DFT results

Task: estimate the PBEsol on HSE06 geometries result for Al on Hf's site next to a vacancy of O in HfO2 (Pca21) (charge +2, spin 1/2, on the O site with 4 Hf at a mean 2.18 Å, about C1 symmetry, nucleus: Hf with 7 O at 2.04 to 2.50 Å, 2.5 Å from the atom with the most spin) (remark: the electron may be partly the host's own).
Answer: net spin on the atom (in its Voronoi cell) -0.004 electrons

Task: estimate the HSE06 result for S on C's site next to vanadium (V, which isn't a vacancy) on Si's site in 4H-SiC (P63mc) (4H polytype, charge +1, spin 1, on the quasi-cubic site of C and the quasi-cubic site of Si, about C3v symmetry, nucleus: V with 4 C at 1.98 to 2.48 Å and 1 S at 2.31 Å, part of the defect and with the most spin).
Answer: net spin on the atom (in its Voronoi cell) 1.790 electrons, net s spin on the atom (in its PAW sphere) 0.014 electrons, net p spin on the atom (in its PAW sphere) 0.006 electrons and net d spin on the atom (in its PAW sphere) 1.716 electrons

Q: What does HSE06 give for the complex formed by substitutional Ga and substitutional Au in Si (charge +1, spin 1/2, about Cs symmetry, nucleus: Si with 3 Si at 2.34 to 2.36 Å and 1 Au at 2.42 Å, with the most spin)?
A: The net spin on the atom (in its Voronoi cell) is 0.224 electrons, the net s spin on the atom (in its PAW sphere) is 0.009 electrons, the net p spin on the atom (in its PAW sphere) is 0.090 electrons and the net d spin on the atom (in its PAW sphere) is 0.001 electrons.

Q: What does HSE06 give for the complex formed by substitutional W on the Hf site and substitutional F on the O site in ordered Hf0.5Zr0.5O2 (Pc) (polar orthorhombic phase, Hf and Zr in alternate (001) planes, charge 0, spin 3/2, on the O site with 2 Hf and 1 Zr at a mean 2.11 Å, about C1 symmetry, nucleus: Zr with 7 O at 2.04 to 2.25 Å, 3.35 Å from the atom with the most spin)?
A: The net spin on the atom (in its Voronoi cell) is 0.009 electrons, the net s spin on the atom (in its PAW sphere) is 0.003 electrons and the net d spin on the atom (in its PAW sphere) is 0.006 electrons.

Task: estimate the DD-PBE0 on HSE06 geometries result for substitutional Ni on the Zr site in baddeleyite (ZrO2) (charge +1, spin 1/2, about C1 symmetry, nucleus: Zr with 7 O at 2.04 to 2.26 Å, 4.23 Å from the atom with the most spin) (remark: a lower, rearranged state exists).
Answer: net spin on the atom (in its Voronoi cell) 0.000 electrons

Q: What does r2SCAN on HSE06 geometries give for the complex formed by substitutional S on the N site and substitutional Li on the Ga site in GaN (gallium nitride) (charge +1, spin 1, about Cs symmetry, nucleus: Ga with 4 N at 1.94 to 1.95 Å, 3.53 Å from the atom with the most spin, mean of 2 alike)?
A: The net spin on the atom (in its Voronoi cell) is -0.002 electrons.

Task: estimate the DD-PBE0 on HSE06 geometries result for a Cr interstitial defect in Ge (at the measured lattice, charge +1, spin 5/2, about Td symmetry, nucleus: Cr with 10 Ge at 2.57 to 2.86 Å, part of the defect and with the most spin).
Answer: net spin on the atom (in its Voronoi cell) 3.998 electrons